Within PW91, La₃Se₂S in Immm (remark: doubtful: it includes the strain energy of another functional's geometry) is found to have an alloy formation enthalpy from the Fm3̄m parent compounds LaS and LaSe of 6.838 meV atom⁻¹.

GeSiCSn in R3m was studied in BLYP, where its density of states within about 0.2 eV of the Fermi energy equals 0.037 states/eV per atom.

Within PET-MAD-S 1.6 (machine-learned potential), the (112̄0) surface plane of Hg₃STe₂ in P3m1 (6.7 Å thick film) is found to have a surface energy of 0.18 J/m2.

The (101̄0) surface plane of CoAu₃Cu₂Sn₆ in P3̄m1 (10.8 Å thick film) was studied in r2SCAN, where its density of states within about 0.2 eV of the Fermi energy equals 0.506 states/eV per atom.

Within MACE-MPA-0 (machine-learned potential), ordered W₀.₅Mo₀.₅N in P3m1 is found to have a V/N of 11.8 A^3/atom.

Within rSCAN, a neutral native O interstitial in NaLiO in P6₃/mmc (24 atoms per supercell) is found to have a theoretical widest gap in the density of states around E_F of 3.906 eV and a theoretical gap between the highest occupied and lowest unoccupied levels of 3.906 eV.

Within PBEsol, the (11-20) surface of Al2Ni in P-3m1 (8.3 Å film) (remark: doubtful: the k-mesh, or the interpolation on it, may be too coarse) is found to have a density of states within about 0.2 eV of the Fermi energy of 0.513 states/eV per atom.

Within LDA, a neutral vacant Al site in ordered Ga₀.₂Al₀.₈P in I4̄ (30 atoms per supercell) (remark: doubtful: the moment doesn't fit the electron count, so bands are partly filled on this k-mesh) is found to have a net spin magnetisation per cell of 2.771 μ_B and a highest spin moment of any atom of 0.196 μ_B.

Within PBEsol, a neutral vacant O site (next to 1 Ti) in tetragonal BaTiO₃ in P4mm (30 atoms per supercell) (remark: doubtful: the moment doesn't fit the electron count, so bands are partly filled on this k-mesh) is found to have a theoretical widest gap in the density of states around E_F of 1.729 eV and a theoretical gap between the highest occupied and lowest unoccupied levels of 0.000 eV. When undoped BaTiO3 (tetragonal, P4mm) is measured, the band gap is 3.3 eV.

S substituting for Se in ZrTiCSe in R3m (1 in 7) was studied in PBEsol, where its substitution energy E_sub equals -0.61 eV.

Within PBEsol, neutral Mg on the Ge site in MgGa₂GeN₄ in I4̄ (32 atoms per supercell) (remark: doubtful: the moment doesn't fit the electron count, so bands are partly filled on this k-mesh) is found to have a net spin magnetisation per cell of 1.315 μ_B and a highest spin moment of any atom of 0.178 μ_B.

A sheet of SnSb₂Te₄ in R3̄m (number of layers: 2) was studied in LDA, where its electron affinity equals 4.53 eV.

NaCu2 in Fd-3m was studied in LDA, where its density of states within about 0.4 eV of the Fermi energy equals 0.267 states/eV per atom.

A sheet of 2H-CdI₂ in P3̄m1 (1L) was studied in LAK, where its electron affinity equals 3.56 eV.

The (100) surface plane of theta-Al₂O₃ (11.5 Å thick film) was studied in PBE (remark: doubtful: it includes the strain energy of another functional's geometry), where its surface energy equals 0.59 J/m2. In the lab, Al2O3 (phase not stated) shows a mean surface energy of 0.905 J/m² (face).

Within PBE, the (10-10) surface of Sn3SSe2 in P-3m1 (10.8 Å film) is found to have an E_vac − E_VBM of 4.47 eV.

Within PBEsol, the (100) surface plane of LaRhGe₃ in I4mm (6.6 Å thick film) is found to have a work function Φ of 4.03 eV.

ZrTa3C4 in Pm-3m was studied in PBEsol, where its speed of sound (shear waves, polycrystal) equals 4.250 km s⁻¹ and its elastic Debye temperature θ_D equals 622.7 K.

A Bi-on-S substitution in ordered InTe₀.₂₅Se₀.₅S₀.₂₅ in P3m1 (1/4 substitution) was studied in LDA (remark: doubtful), where its net spin magnetisation per cell equals 0.010 μ_B and its highest spin moment of any atom equals 0.000 μ_B.

TaRuO₄ in Cmmm was studied in PBE (remark: doubtful: it includes the strain energy of another functional's geometry), where its E_form equals -1.91 eV/atom.

Within r2SCAN, the (110) surface plane of AgCoAl in I4mm (6.1 Å thick film) is found to have a density of states within about 0.2 eV of the Fermi energy of 0.660 states/eV per atom.

ordered Mg₀.₅Cd₀.₂₅Zn₀.₂₅O in P4/mmm was studied in PBEsol (remark: doubtful: the gap is so narrow that the bands may be inverted), where its orientationally averaged effective hole mass (harmonic average) equals 0.655 m0.

A neutral native Pt interstitial in Pt₃Ga₇ in Im3̄m (40 atoms per supercell) was studied in PBEsol, where its largest displacement magnitude among host-lattice atoms equals 0.169 angstrom.

Within PBE+D3, a Si-on-B substitution in NaMgBO₃ in C2/c (1/6 substitution) is found to have a net spin magnetisation per cell of 1 μ_B and a highest spin moment of any atom of 0.662 μ_B.

Within PBEsol+D3(BJ), Cd₃BeS₂Se₂ in Cmm2 is found to have a theoretical widest gap in the density of states around E_F of 1.194 eV and a theoretical gap between the highest occupied and lowest unoccupied levels of 1.194 eV.

Ga₄Al₂N₃P₃ in P3m1 was studied in revPBE (remark: doubtful: it includes the strain energy of another functional's geometry), where its E_form equals -0.28 eV/atom.

A neutral Pd-on-Ta antisite in Ta2PdS6 in C2/m (27-atom cell) was studied in rev-vdW-DF2, where its density of states within about 0.4 eV of the Fermi energy equals 0.203 states/eV per atom.

Within LAK, the (110) surface plane of cubic double perovskite Ba₂YNbO₆ (6.0 Å thick film) (remark: doubtful: it includes the strain energy of another functional's geometry) is found to have a surface energy of 1.38 J/m2.

Within PBEsol, the (010) surface plane of ordered AlP₀.₄As₀.₆ in Cm (5.9 Å thick film) is found to have an electron affinity of 5.19 eV.

A Bi-on-Sn substitution in CdSnF₆ in R3̄ (+3% (0001) epitaxial strain, dopant fraction 1/4) was studied in PBE+D3(BJ), where its net spin magnetisation per cell equals 1 μ_B and its highest spin moment of any atom equals 0.315 μ_B.

Cl substituting for S in WSeS in P-6m2 (1 in 8) was studied in PBE+D3(BJ), where its substitution energy E_sub equals 1.68 eV.

A Br-on-O substitution (site 6 of 6) in ordered Mg₀.₅Zn₀.₅O in P3m1 (1/18 substitution) was studied in PW91 (remark: doubtful: it includes the strain energy of another functional's geometry), where its substitution energy E_sub equals 3.24 eV.